optB86b-vdW gives layered LiMoO2 in R-3m a computed energy band gap of 0.00 eV.